Sc4PdZn2Ga intermetallic (space group R-3m, No. 166) | DFT-r2SCAN | reflectivity (450 nm): 43 % | reflectivity (550 nm): 44 % | reflectivity (633 nm): 48 % | reflectivity (650 nm): 47 %
Bi2InSe4 (space group R-3m) | r²SCAN+rVV10 | reflectivity (450 nm): 50 % | reflectivity (550 nm): 42 % | reflectivity (633 nm): 42 % | reflectivity (650 nm): 43 %
Ti8Au2C3N3 (space group P-3m1, No. 164) | DFT-r2SCAN | reflectivity (450 nm): 45 % | reflectivity (550 nm): 55 % | reflectivity (633 nm): 54 % | reflectivity (650 nm): 54 %
ScMgZnGa intermetallic (space group F-43m, No. 216) | DFT-r2SCAN | reflectivity (450 nm): 57 % | reflectivity (550 nm): 52 % | reflectivity (633 nm): 48 % | reflectivity (650 nm): 49 %